We ran mBJ on ordered Cd$_{0.2}$Hg$_{0.2}$Zn$_{0.6}$Se (Imm2) (+2% biaxial strain in the (001) plane) and found that its electron effective mass is 0.17 m_e. When Cs$_{4}$RbAuO$_{2}$Te (P4/mmm) is calculated with DFT-r2SCAN, the calculated smallest direct gap is 1.460 eV.